Calculated properties

When γ-Mg<sub>2</sub>GeO<sub>4</sub> ((001) plane strained biaxially by -2%) is calculated with DFT (PBEsol), the energy relative to the unstrained cell is 7.844 meV/atom and the mean in-plane stress, positive in tension is -6.415 GPa.
We ran r2SCAN meta-GGA on CaAl2O4 (P21/m) (+0.8% biaxial strain in the (001) plane) and found that its energy relative to the unstrained cell is 1.686 meV/atom and its mean in-plane stress, positive in tension is 3.232 GPa.
When trigonal Cd<sub>4</sub>Hg<sub>2</sub>STe<sub>5</sub> (P3m1) (+2% equibiaxial strain in (0001), other strain components zero) is calculated with TM, the energy relative to the unstrained cell is 6.906 meV/atom and the mean in-plane stress, positive in tension is 1.739 GPa.
When orthorhombic SiO<sub>2</sub> (C222<sub>1</sub>) (+4.5% [001] uniaxial strain, lateral dimensions fixed) is calculated with DFT (PBEsol), the energy relative to the unstrained cell is 4.609 meV/atom and the uniaxial stress, positive in tension is 2.836 GPa.
We ran vdW-DF3-opt1 on CsHF (C2/m) (+0.75% uniaxial strain along [100]) and found that its energy relative to the unstrained cell is 0.139 meV/atom and its uniaxial stress, positive in tension is 0.311 GPa.
We ran MACE-MPA-0 (machine-learned potential) on wurtz-stannite MgCu<sub>2</sub>SiSe<sub>4</sub> (+2.4% axial strain in the [010] direction) and found that its energy relative to the unstrained cell is 2.079 meV/atom and its uniaxial stress, positive in tension is 1.240 GPa.
We ran r2SCAN meta-GGA on monoclinic GaAl<sub>2</sub>N<sub>2</sub>P (Cm) ((100) plane strained biaxially by +1.2%) and found that its energy relative to the unstrained cell is 3.599 meV/atom and its mean in-plane stress, positive in tension is 3.629 GPa.
We ran optB88-vdW on orthorhombic CoPS (Pmn2<sub>1</sub>) (-2% axial strain in the [100] direction) and found that its energy relative to the unstrained cell is 3.961 meV/atom and its uniaxial stress, positive in tension is -4.494 GPa.
We ran PET-OMAD-S (machine-learned potential) on In5P2As2Sb (Cm) (+0.8% uniaxial strain along [100]) and found that its energy relative to the unstrained cell is 0.500 meV/atom and its uniaxial stress, positive in tension is 0.680 GPa.
When NbPt2 (Immm) (-0.8% biaxial strain in the (001) plane) is calculated with PET-MAD-S 1.6 (machine-learned potential), the energy relative to the unstrained cell is 2.281 meV/atom and the mean in-plane stress, positive in tension is -2.938 GPa.
When TiO<sub>2</sub>-II (+2.4% [010] uniaxial strain, lateral dimensions fixed) is calculated with PBEsol+U, the energy relative to the unstrained cell is 5.620 meV/atom and the uniaxial stress, positive in tension is 7.550 GPa.
When hexagonal Hf<sub>2</sub>SiO (P6<sub>3</sub>/mmc) ((0001) plane strained biaxially by +0.5%) is calculated with PET-OMat-S (machine-learned potential), the energy relative to the unstrained cell is 0.591 meV/atom and the mean in-plane stress, positive in tension is 1.268 GPa.